Computed values

formula & symmetry & system & method & remark & substitution energy E$_{sub}$ [eV] \\
\hline
AgInSn & F$\bar{4}$3m & Ga atom occupying an In lattice site ($\mathrm{Ga_{In}}$), 1 in 8 & PET-OMAD-S (machine-learned potential) & - & 0.2 \\
chalcopyrite AgAlTe$_{2}$ & - & Cr atom occupying an Ag lattice site ($\mathrm{Cr_{Ag}}$), 1 in 8 & MACE-MPA-0+D3(BJ) (machine-learned potential) & - & 1.1 \\
periclase (MgO) & - & Ge atom occupying a Mg lattice site ($\mathrm{Ge_{Mg}}$), 1 in 27 & DFT-r2SCAN & - & 6.0 \\
ZrTi$_{2}$N$_{4}$ & Cmcm & Ta atom occupying a Ti lattice site ($\mathrm{Ta_{Ti}}$), 1 in 12 & MACE-MPA-0 (machine-learned potential) & - & 0.1 \\
Sn3Ge4 & P-1 & Tl substituting for Sn (site 3 of 3), 1 in 12 & DFT-PBEsol & - & 0.7 \\
La5Ru3Ga2 & I213 & Al substituting for Ga, 1 in 8 & DFT-HSE06 & - & 0.2 \\
InSb$_{2}$O$_{4}$Br & P4/mmm & I atom occupying a Br lattice site ($\mathrm{I_{Br}}$), 1 in 4 & r2SCAN+D3(BJ)-ATM & - & 0.7 \\
IrRhCoCu & P3m1 & Pt atom occupying a Co lattice site ($\mathrm{Pt_{Co}}$), 1 in 9 & BEEF-vdW & doubtful: it includes the strain energy of another functional's geometry & 0.2 \\